Calculated properties

| Compound | Space group | System | Theory | Remark | Result |
|---|---|---|---|---|---|
| antifluorite Rb2S | Fm-3m | - | LAK | - | lowest Γ-point phonon frequency excluding acoustic modes (imaginary reported as negative) 84.16 cm⁻¹ |
| HgCoO₂ | No. 160 | - | TPSS | not the ground state | theoretical VBM–CBM gap 0.0 eV |
| MnCdO₂ | No. 123 | - | DFT-PBE | not the ground state | atomic volume 13 A^3/atom |
| Tl2SbBi | P4/mmm | - | DFT (LDA) | - | bulk modulus B0 49 GPa |
| HgZnS2 | P3m1 | - | DFT (LDA) | - | a 3.906 Å; c lattice constant 32.67 Å; ρ 6.349 g/cc; mean nearest-neighbour (NN) spacing 2.370 Å; shortest Hg–X distance (X in the first shell) 2.463 Å; distance from mercury to the furthest atom in its first coordination sphere 2.503 Å |
| YSc₃InN₅ | No. 8 | - | WC | - | theoretical direct gap Eg,dir 1.243 eV |
| ordered Si₀.₅Ge₂.₅P₄ | No. 6 | - | SevenNet-0 (machine-learned potential) | without LO-TO splitting | top zone-centre optical mode 458 cm⁻¹ |
| HfTeS2 | - | sheet | SevenNet-l3i5 (machine-learned potential) | - | formation energy from the elements -1.1 eV/atom |
| Fe2CoNi | Pmmm | +2% biaxial strain in the (100) plane | DFT-PBEsol | - | atomic volume 11 A^3/atom |
| NbSSe | - | two-dimensional structure | DFT (LDA) | doubtful | work function Φ 6.0 eV |
| ordered Ta₀.₅Nb₀.₅C | No. 227 | - | PET-MAD-S 1.6 (machine-learned potential) | - | formation energy from the elements -0.7 eV/atom |
| Nb3Mo3AgAl | Pmm2 | - | DFT-r2SCAN | - | a 5.095 Å; unit-cell edge length b 5.112 Å; c lattice constant 5.072 Å; ρ 8.818 g/cc; mean nearest-neighbour (NN) spacing 2.559 Å; shortest Mo–X distance (X in the first shell) 2.437 Å |
| AlTaO4 | I41md | +3% biaxial strain in the (001) plane, other dimensions held | HSE06@PBE | - | theoretical VBM–CBM gap 4.7 eV |
| In₆As₅Sb | No. 8 | - | PET-OMat-S (machine-learned potential) | - | atomic volume 31 A^3/atom |
| CuPt-ordered InP₀.₅As₀.₅ | - | -1% axial strain in the [0001] direction | PET-OMAD-S (machine-learned potential) | without LO-TO splitting | top zone-centre optical mode 309 cm⁻¹ |
| Tl₂CO | No. 156 | - | SevenNet-l3i5 (machine-learned potential) | without LO-TO splitting | top zone-centre optical mode 452 cm⁻¹ |